Computed values

At the rev-vdW-DF2 level, Ta(CO)3 on the Al-terminated (110) surface of Al3Ta shows a nearest surface Al distance from adsorbate Ta of 2.63 angstrom, a d_Ta–C of the adsorbed species of 2.07 angstrom and a d_C–O of the adsorbed species of 1.17 angstrom.